Simulation summary

* amorphous SiBCN containing 8 atomic percent hydrogen (modeled as Si28B24N54C8H10), reaction Si-C + H2O → Si-OH + H-C of one molecule with one Si-C bond, one site chosen for a low TS energy: bond length 1.82 Å, Si under attack bound to 3 N and 1 C, departing C bound to 1 B and 2 Si at 106° and 133° from the bond: PBE0-D3(BJ) on r2SCAN+rVV10 geometries (remark: the glass is a bond-switching model; this glass's gap and easiest reactions may be those of defects; the attacked bond doesn't fully break) computed E_LUMO − E_HOMO at Γ for the TS cell 4.21 eV, computed zone-centre energy gap of the cell at the product geometry 4.25 eV
* α-tantalum metal, aluminum on a lattice site (Al_Ta): r2SCAN (remark: the same calculation in PBEsol missed its lab check) V_rel -2.1 Å³, rate of change of formation energy with (110) in-plane biaxial tensile strain 25 meV/%, strain derivative of the defect formation energy under uniaxial tension along [100] 7 meV/%
* the gas-phase ion-pair formation e⁻ + SeH → Se⁺ + H⁻ + e⁻: PBE0-D3(BJ)//ωB97X-D3(BJ) (remark: not checked against measurements) minimum energy thermochemically required for the reaction at 0 K 12.32 eV
* Pt2Al (Pnma), r2SCAN-optimized geometry with lattice parameters b < a < c: LAK G/A (ballistic) across (111) 0.474 ×10¹⁵ S/m²
* amorphous Si3N4 with 4.3 NH2 and 4.3 NH per nm², 1,3-dimethylimidazol-2-ylidene adsorbed, 1.16 nm² cell: HSE06-D3(BJ)//r2SCAN+rVV10 (remark: not checked against measurements; one patch of a glass that a learned potential made; the slab has a lower form) adsorption energy of the intact molecule, negative when bound -1.02 eV
* 4H-SiC(0001):H (1 H per top Si), band of the torsion of CH3 bonded to Si (2 modes per cell) at the reacting site after the step Si-H* + SiMe3(NMe2) → Si-SiMe3* + HNMe2, supercell cross-section 1.0 nm²: PBEsol (remark: not checked against measurements; the product may have lower forms; less sure, as it couples to atoms that were held) IR intensity per cell from the dynamic dipole normal to the surface 0.7 km/mol
* 3-atom Pd cluster on CH3-terminated Si(111), with one CH3 per top-layer Si atom, lowest-energy structure found, unreacted with the surface: r2SCAN+rVV10 (remark: this method missed its lab check; rests on an intact structure that is metastable against reacting with the surface; this method wrongly makes the bulk metal magnetic) energy per metal atom referenced to the bulk phase of the metal 2.45 eV
* bare W(110) surface, reaction Hf(NO3)4 → HfN4O12* (with its ring open) at a full inhibitor layer of aniline (bound by aniline → C6H6N* + ½ H2; 2.0 per nm²), simulation cell cross-section 1.48 nm²: optB88-vdW//r2SCAN+rVV10 (remark: not checked against measurements; other bonds change too) E(adsorbed products) − E(separated reactants) -9.92 eV
* cluster of 3 Cu atoms on Mo(110) precovered with 0.5 ML of O at threefold sites in a (2×1) pattern, lowest-energy structure found, unreacted with the surface: PBEsol (remark: the same calculation in r2SCAN+rVV10 missed its lab check; rests on an intact structure that is metastable against reacting with the surface) E_(N−1) + E_1 − E_N (adsorbed clusters and isolated adatom) 0.43 eV
* TiSi2 (Fddd), Br trapped at a vacancy of Ti, Br next to 4 Ti and 10 Si, one Si atom moved from its own site to a site of Ti, including the vacancy's formation, Br taken from Br2 gas, removed Ti referred to the pure element: r2SCAN+rVV10 on rescaled r2SCAN geometries (remark: not checked against measurements) solution energy E_sol excluding zero-point energy 5.44 eV, solution energy E_sol with r²SCAN ZPE 5.46 eV
* substitutional F at the O site in a-InGaZnO with In:Ga:Zn = 4:1:1, O site, defect-free cell: d(O–Ga) = 1.98 Å, d(O–Zn) = 2.05 Å, d(O–In) = 2.11, 2.21 Å: DD-PBE0 (remark: a learned potential made the glass; not checked against measurements; one site in one model; may include the glass's own relaxation) (+/-) CTL below the CBM -0.47 eV
* reaction SiHN(C(CH3)(NCH(CH3)2))(CH(CH3)2)* → iPr-amd* + SiH* on Ni/Si-terminated NiSi(010) (axes b < a < c), iPr-amd: N,N'-diisopropylacetamidinate: harmonic transition-state theory on r2SCAN+rVV10//rev-vdW-DF2 (remark: the same calculation in rev-vdW-DF2 missed its lab check on barriers) base-10 logarithm of the forward reaction rate constant in s⁻¹ at 200 °C 10.5, base-10 logarithm of the forward reaction rate constant in s⁻¹ at 300 °C 11.0, base-10 logarithm of the forward reaction rate constant in s⁻¹ at 400 °C 11.3, log10 of the reverse reaction rate per site in s⁻¹ at unit coverages and 300 °C 3.4
* gas-phase ion-pair formation e⁻ + PMe2(iPr) → PMe(iPr)⁺ + CH3⁻ + e⁻: B2GP-PLYP-D3(BJ)//ωB97X-D3(BJ) (remark: not checked against measurements) minimum energy thermochemically required for the reaction at 0 K 10.48 eV
* ruthenium aluminide (Pm-3m), step running along the [1-10] direction on the (110) facet, for the 10-coordinate Al atom (3.09 Å bond cutoff), (2 2 -1) vicinal model, 6.0 Å terrace width, non-reconstructed one-layer step, energetically preferred edge termination in PBEsol halfway between the chemical potential limits, 7-coordinate Al as its lowest-coordinated atom, aluminum surplus of 0.5 atoms per edge repeat referenced to crystal and terraces: PBEsol outward displacement from the bulk position normal to the vicinal surface -0.01 Å, average change from bulk in the lengths of bonds to neighboring atoms -0.6 %
* amorphous indium zinc oxide with an atomic In:Zn ratio of 1:2, Zn atom (bonded to 5 O; to 4 O without the defect; 2.53 Å from the defect) at interstitial H (charge -1; as a hydroxyl; nearest metals Zn at 2.5 Å, Zn at 2.5 Å, Zn at 2.6 Å, Zn at 2.6 Å and In at 2.7 Å): r2SCAN (remark: not checked against measurements; a learned potential made the glass; it may ionize in a larger cell; metals trap two of the electrons, and in HSE06 such forms are almost never as stable as charge +1; without the cell's charged background, about 0.2 eV higher per unit of positive charge; with the core hole its sign may differ) Zn 1s BE shift (initial state only) vs. mean Zn BE of the defect-free film -0.20 eV, change in the atom's initial-state Zn 1s binding energy on introducing the defect -0.61 eV
* pair of neutral S and In atoms in vacuum, most stable electronic state found, E = 0 for the dissociated atoms: scalar-relativistic CCSD(T) (remark: not checked against measurements) interatomic potential at 0.25 Å 8335.7 eV, interatomic potential at 0.3 Å 5563.8 eV, interatomic potential at 0.35 Å 3840.0 eV, interatomic potential at 0.4 Å 2689.8 eV, interatomic potential at 0.5 Å 1436.8 eV, interatomic potential at 0.6 Å 843.9 eV